{"formula": "GaN(0001) with a NbZn3 overlayer", "xc": "r2SCAN with HSE06 band edges", "remark": "this method failed its lab check", "electron barrier [eV]": 1.14, "hole barrier [eV]": 2.01}
{"formula": "Fm-3m Au(110) deposited on Pnma YScO3(001)", "xc": "r2SCAN+rVV10 with HSE06 band edges", "remark": "this method failed a lab check: a barrier's change between two metals on one substrate", "electron barrier [eV]": 4.25, "hole barrier [eV]": 2.06}
{"formula": "Pm-3m TiIr3(110) deposited on P31c Si3N4(10-10)", "xc": "r2SCAN+rVV10 with HSE06 band edges", "remark": "this method failed a lab check: a barrier's change between two metals on one substrate", "electron barrier [eV]": 3.89, "hole barrier [eV]": 2.26}
{"formula": "Pm-3m YbPd(111) deposited on P-3m1 Ge2Sb2Te5(0001)", "xc": "r2SCAN+rVV10 with HSE06 band edges", "remark": "this method failed a lab check: a barrier's change between two metals on one substrate", "electron barrier [eV]": 0.13, "hole barrier [eV]": 0.20}
{"formula": "R-3m Bi(01-12) deposited on C2/m CuNbO3(110)", "xc": "r2SCAN+rVV10 with HSE06 band edges", "remark": "this method failed a lab check: a barrier's change between two metals on one substrate", "electron barrier [eV]": 0.17, "hole barrier [eV]": 2.07}
{"formula": "InP(110) with a PtAl2 overlayer", "xc": "r2SCAN with HSE06 band edges", "remark": "this method failed its lab check", "electron barrier [eV]": 0.30, "hole barrier [eV]": 1.04}
{"formula": "NbB2 on BAs(001)", "xc": "r2SCAN with HSE06 band edges", "remark": "this method failed a lab check: a barrier's change between two contacts on one III–V crystal; this method failed a lab check: a barrier's change between two nitrides or other such compounds on Si or Ge", "electron barrier [eV]": 1.29, "hole barrier [eV]": 0.47}
{"formula": "film of Sc2Si2O7 on GaAs", "xc": "r2SCAN with hybrid band edges", "remark": "a learned potential made the glass; this method failed its lab check", "electron barrier [eV]": 2.485, "hole barrier [eV]": 3.744}
{"formula": "La(111) on La2O3(0001)", "xc": "r2SCAN+rVV10 with HSE06 band edges", "electron barrier [eV]": 0.86}
{"formula": "film of Lu0.6Ga0.4O1.09N0.27 on SiGe", "xc": "r2SCAN with hybrid band edges", "remark": "a learned potential made the glass; this method failed its lab check", "electron barrier [eV]": 1.302, "hole barrier [eV]": 1.909}
{"formula": "Fm-3m Pb(111) on P63/m Ba4Ta2O9(0001)", "xc": "r2SCAN+rVV10 with HSE06 band edges", "remark": "this method failed a lab check: a barrier's change between two metals on one substrate", "electron barrier [eV]": 2.26, "hole barrier [eV]": 3.34}
{"formula": "H as an interstitial at the interface of Ti3SiC2(0001) on 4H-SiC(0001)", "case": "3.05×10¹⁴ per cm²", "xc": "r²SCAN", "remark": "a nearly equal site gives another shift; the cell has a built-in field; an idealized interface; this method failed its lab check on Si and Ge", "electron barrier [eV]": 0.78, "hole barrier [eV]": 1.82}